Simulation summary

With r²SCAN+rVV10, we obtain for Ca1 Cl4 Mn1 (space group P2/m, no. 10) (remark: doubtful) a hole eff. mass (directional harmonic avg.) of 1.886 m0.
Calculations on a thin film exposing the (001) face of S1 Sr1 (ca. 15 Å thick, outermost strontium exchanged for lead) with BLYP yield an IP of 4.36 eV.